First-principles data

HSE06 on r²SCAN geometries run on amorphous Ga-Zn-O with Ga:Zn = 1:2, O atom (of a hydroxyl; neighbours Ga at 1.85 Å (which has 4 O), Zn at 2.00 Å (4 O), Zn at 2.32 Å (5 O); H at 1.002 Å; 1.0 Å from the defect) at interstitial H (charge +1; as a hydroxyl; nearest metals Zn at 2.2 Å, Ga at 2.5 Å, Zn at 2.5 Å, Zn at 2.9 Å and Ga at 3.0 Å) (remark: such values missed their lab check; a learned potential made the glass; the sign means little, as η is near 1) finished: nuclear quadrupole coupling constant C_Q of ¹⁷O = 4.88 MHz, quadrupole asymmetry parameter η = 0.93
r2SCAN run on amorphous In2O3, O atom (bonded to 4 In; 3.42 Å from the defect) at interstitial H (charge +1; as a hydroxyl; nearest metals In at 2.6 Å, In at 2.6 Å, In at 2.6 Å, In at 2.7 Å and In at 2.8 Å) (remark: not checked against measurements; a learned potential made the glass; without the cell's charged background, about 0.2 eV higher per unit of positive charge; with the core hole its sign may differ) finished: O 1s XPS binding energy shift (initial-state approximation) referenced to the mean of all O sites in the defect-free film = 0.69 eV, initial-state contribution to the O 1s binding energy shift, referenced to the same atom with no defect present = 0.15 eV
LAK with a full core hole on r²SCAN geometries run on amorphous Ga-Zn-O with Ga:Zn = 1:1, O atom (neighbours Ga at 1.82 Å (which has 4 O), Ga at 1.90 Å (3 O), Zn at 1.96 Å (4 O); 3.5 Å from the defect) at an O vacancy (charge 0; the missing O was bonded to 3 Ga; nearest metals Ga at 1.5 Å, Ga at 1.9 Å, Ga at 2.1 Å, Zn at 3.2 Å and Zn at 3.6 Å), 1 eV broadening, energies calibrated against the measured ZnO peak (remark: such values missed their lab check; a learned potential made the glass; includes a lasting rearrangement of the glass) finished: O K-edge absorption onset at a cross section of 0.25 Mb = 532.26 eV, center of gravity of the O K-edge absorption from 528 to 548 eV = 538.63 eV, position of the only O K-edge absorption peak = 537.3 eV
PBEsol run on hexagonal Co (space group P6₃/mmc), hydrostatic tensile loading finished: smallest elastic wave modulus under an average linear strain of 4% = 70.2 GPa, smallest elastic wave modulus under an average linear strain of 6% = 57.5 GPa
HSE06 ΔSCF on r²SCAN+rVV10 geometries run on hydroxylated anatase TiO₂(001) slab with 4.7 terminally bound OH per nm² of surface, O atom (bonded to C, and to Ti of the surface) of intact adsorbed butanal, adsorbed at a surface density of 0.78 × 10¹⁴ per cm² (remark: the real surface's full reconstruction is left out; at best metastable, as a reacted form is lower; a bond of the surface opens) finished: O 1s core-level binding energy (CLBE, from the surface's pre-adsorption vacuum level, aligned to one measured peak) = 537.03 eV, XPS chemical shift of O 1s from the substrate component = 1.27 eV
r²SCAN on HSE06 geometries run on β-Ga₂O₃ (space group C2/m), Li_Ga–Sn_Ga complex, charge +1, spin 1, on the Ga site with 4 O at a mean 1.84 Å and the Ga site with 6 O at a mean 2.00 Å, about Cs symmetry, nucleus: Ga with 4 O at 1.81 to 1.89 Å, 1.89 Å from the atom with the most spin, mean of 2 alike finished: N↑ − N↓ in the atom's Voronoi cell = -0.007 electrons
HSE06 on r²SCAN geometries run on In-Ga-Zn oxide (amorphous, 2:1:3 metal atomic ratio), O atom (bonded to 2 In, 1 Ga and 1 Zn; 3.44 Å from the defect) at interstitial H (charge +1; as a hydroxyl; nearest metals In at 2.5 Å, In at 2.6 Å, Ga at 2.6 Å, Zn at 2.7 Å and In at 2.7 Å) (remark: such values missed their lab check; a learned potential made the glass) finished: nuclear quadrupole coupling constant C_Q of ¹⁷O = 2.81 MHz
rev-vdW-DF2 with HSE06 band edges run on ordered inverse spinel Zn₂SnO₄ (space group P4₁22), Tiᵢ, atoms exchanged with reservoirs of the pure elements (remark: a lower state may be missing; an unsure finite-size correction; the guest may have taken a host atom's site; not checked against measurements) finished: formation energy (EF = Eg/2) = -4.86 eV, equilibrium charge state for a mid-gap Fermi level = 4 e
RPBE//r²SCAN+rVV10 run on α-AlF₃(01-12) with an added AlF₃ monomer, reaction Al* + 3 F* + PEt3(g) → AlF3(PEt3)(g) at the added Al atom (originally bonded to 5 F), 1.92 nm² surface cell (remark: not checked against measurements) finished: overall energy of reaction per atom etched = 0.46 eV
r2SCAN run on H interstitial in amorphous Al-Sn-Zn-O (Al:Sn:Zn = 1:2:4) (remark: a learned potential made the glass; not checked against measurements; in r2SCAN it would probably ionise first at some sites) finished: σ of the lowest single-hop Em over sites (H transfer from metal to metal, charge -1) = 0.37 eV
r²SCAN molecular dynamics run on rearranged form of amorphous Al2O3 with F, recoil ejection of F from the surface, kick along the outward normal to the F atom, which has 2 F-Al bonds to the surface and lies 1.58 Å below the highest atom, 1.11 nm² cell at 0 K, one trajectory after a recoil of 9.44 eV (remark: a learned potential made the glass) finished: ΔPE at 5.63 fs = 1.27 eV, ΔPE at 11.9 fs = 3.22 eV, ΔPE at 17.93 fs = 4.58 eV, ΔPE at 26.36 fs = 5.83 eV, ΔPE at 36.29 fs = 6.66 eV, ΔPE at 47.66 fs = 7.15 eV
rev-vdW-DF2 run on β-phase Si₃N₄ (10-10) surface with areal densities of 4.5 NH₂/nm² and 4.5 NH/nm², band of the umbrella of CH3 bonded to Si (3 modes per cell) at the reacting site after the step N-H* + SiMe3(NMe2) → N-SiMe3* + HNMe2, cell area 1.3 nm² (remark: such values missed their lab check in r2SCAN+rVV10; the product may have lower forms) finished: harmonic vibrational frequency (intensity-weighted average) = 1238 cm-1
r²SCAN+rVV10 run on free-standing ZrO₂ slab (parent phase: polar orthorhombic Pca21, orientation: (100), cation layers: 6), polar axis [001], bare (1×2) slab, 1 Mg on Zr sites and 1 oxygen vacancy per 51 Å², dopants in the topmost cation layer (remark: not checked against measurements; the doped film is only metastable) finished: average effective coordination number of Mg = 3.8, average nearest-neighbor bond length of Mg = 1.936 Å, mean net atomic charge of Mg from Bader analysis = 1.67 e, shortest Mg–V_O distance = 2.90 Å, mean bond-vector change far from the dopant atoms = 0.01 Å
rev-vdW-DF2 run on adsorbed cyclo[C(CHCH₃)CHCHCHCH] on the Al-terminated Ni₂Al₃(10-11) surface (remark: this method missed its lab check) finished: adsorbate binding energy (negative = attractive) = -2.86 eV, formation energy ΔEf with respect to gaseous CH₄ and H₂ = 5.42 eV
LDA run on AlN:Ca,Ti (8.33 and 8.33 cat%, respectively), layered hexagonal structure with the layers fixed flat, in-plane cell vectors of the wurtzite phase's (0001) plane scaled by 0% biaxial strain, one special quasi-random Al₄₀Ca₄Ti₄N₄₈ cell (remark: not checked against measurements) finished: relative energy with respect to the wurtzite film = 323.6 meV per formula unit
r²SCAN+rVV10 run on α-cristobalite SiO₂(101) with a single-silanol density of 4.9 nm⁻², reaction O-Sc(C5H5)2* + H2O → O-Sc(C5H5)(OH)* + CpH (co-reactant's ligand exchange; following O-H* + ScCp3 → O-Sc(C5H5)2* + CpH; the grafted Sc is bonded to one O and one OH of the surface), 1.63 nm² supercell finished: energy of the slab's highest occupied state with respect to vacuum after reaction and desorption of any gaseous byproduct = -6.36 eV, post-reaction slab LUMO (vs. vacuum, any volatile product removed) = -2.39 eV, outward dipole of the supercell after the reaction and removal of any gaseous by-product, minus that of the pre-reaction surface = -0.13 e Å